1. C4H3Br3N2 [P-1]: r2SCAN+rVV10 electron mass (at 17° from the normal to the ab plane) 0.64 m_e, electron mass (at 12° from a) 3.0 m_e, electron mass (at 12° from b) 16 m_e
2. Sc3Pt3CuGe2 [P-62m]: r²SCAN elastic constant (C11) 261 GPa, elastic constant (C12) 114 GPa, elastic constant (C13) 108 GPa, elastic constant (C33) 218 GPa, elastic constant (C44) 68.3 GPa
3. AuSnGeTe3 [P21/m]: HSE06 calculated band gap 0.00 eV
4. Ni5SnSe2 [I4/mmm]: HSE06 calculated band gap 0.00 eV
5. Ca6ThTe8 [Fm-3m]: r2SCAN+rVV10 calculated least direct gap with spin-orbit coupling 1.51 eV
6. KBaAg2Te4 [I4mm]: r2SCAN+rVV10 states at the Fermi level 0.24 per eV per atom
7. C10H18O4 [P-1]: r2SCAN+rVV10 shifted to the HSE06 gap onset of direct absorption at 1 per μm 7.51 eV, calculated onset above band gap 0.84 eV, onset of direct absorption at 10 per μm 7.77 eV, direct absorption at 589 nm 0.00 per μm, efficiency of an ideal solar cell 0.5 μm thick by direct absorption 0.0 %
8. ScBC [P63/mmc]: r²SCAN volume 8.9 Å³/atom
9. CuSnSbSe3 [P21/m]: r2SCAN+SOC valence spin splitting 0.00 meV, valence spin splitting coefficient α 0.00 eV Å, conduction spin splitting 0.00 meV, conduction spin splitting coefficient α 0.00 eV Å
10. CoIr [P-6m2]: r²SCAN states at the Fermi level per eV per atom of its element (Co 3d) 0.82, states at the Fermi level per eV per atom of its element (Ir 5d) 0.50
11. MgRuIn [Cmcm], 99Ru Mössbauer spectrum: r²SCAN isomer shift against Ru metal (Ru) -0.67 mm/s, quadrupole coupling (Ru) 0.35 mm/s, field gradient Vzz (Ru) 4.50 ×10²¹ V/m², field gradient's asymmetry (Ru) 0.17
12. Yb2RhOsO6 [C2/m]: r²SCAN states at Fermi level with spin-orbit coupling 0.95 per eV per atom
13. Li4MnO4 [P-1]: r2SCAN+U electron effective mass 1.60 m_e
14. Cu2SiTe4 [I-42m]: r2SCAN+rVV10 mean interband ε2 from 800 to 2500 nm 18
15. ScNb3Fe8 [R3m]: r²SCAN site moments (Sc) -0.49 μB
16. Rh3PdAl4 [P4/mmm]: r²SCAN nearest neighbours (Rh–Al) 2.58 Å, nearest neighbours (Pd–Al) 2.65 Å
17. CrMn2 [P-3m1]: r²SCAN mean Bader basin volume (Cr) 14.4 Å³, mean Bader basin volume (Mn) 14.6 Å³
18. CaMgGa3 [Cmcm]: r²SCAN wavelength (dip in reflectance) 510 nm, reflectance (dip in reflectance) 43 %
19. Ag2TeSe2S [Cmc21]: HSE06 calculated band gap 1.95 eV
20. LaYS2 [P4/mmm]: r²SCAN absorption of a small sphere in water (400 to 700 nm) 56 μm²/μm³, absorption of a small sphere in water (700 to 1350 nm) 6.1 μm²/μm³
21. Sr2NiPd4Sb3 [P-4m2]: r²SCAN calculated band gap 0.00 eV
22. LaNiP [I41md]: HSE06 calculated band gap 0.00 eV
23. Ba2Ru2As2N [C2/m]: r²SCAN resistivity times mean free path along worst axis 73.1 ×10⁻¹⁶ Ω m²
24. NaSrCrF6 [P21/c]: r2SCAN+U quadrupole coupling size (Sr) 37.1 MHz, highest NQR line (Sr) 6.13 MHz, field gradient Vzz (Cr) -0.61 ×10²¹ V/m², field gradient's asymmetry (Cr) 0.76, quadrupole coupling size (Cr) 2.22 MHz, highest NQR line (Cr) 1.21 MHz